{"compound": "Er5NiPb3", "space_group": "P63/mcm", "method": "r2SCAN", "shear modulus [GPa]": 38, "tensile modulus [GPa]": 95}